Task: estimate the B2GP-PLYP-D3(BJ)//ωB97X-D3(BJ) result for the gas-phase dissociative ionization e⁻ + AlMe(SiH3) → Al(SiH3)⁺ + CH3 + 2 e⁻ (remark: not checked against measurements).
Answer: thermochemical threshold energy at 0 K 9.32 eV

Task: estimate the B2GP-PLYP-D3(BJ)//ωB97X-D3(BJ) result for the gas-phase electron–H₂Se collision process yielding the SeH⁺ fragment ion, a neutral H atom and 2 free electrons (remark: not checked against measurements).
Answer: thermochemical threshold energy at 0 K 12.92 eV